Computed values

rev-vdW-DF2 gives rhombohedral MgSbTe2I [R-3m] an enthalpy of formation of -0.54 eV/atom.